Computed values

With PBE0-D3(BJ)/SMD//B3LYP-D4, we obtain for the bond-cleaving attack of HF, accompanied by H3PO4, on the Si–N bond of the Si3N4 cluster model Si(NH2)(OH)2-NHSiH3 in water (with 3 extra water molecules treated explicitly, 1 mol L⁻¹ preassembled etchant, via an associative pathway) (remark: this method missed its lab check; no saddle was found, so a constrained structure stands in for it) a free energy of the sixth transition state (Si-N bond breaking) relative to the isolated reactants at 25 °C of -34.6 kJ/mol.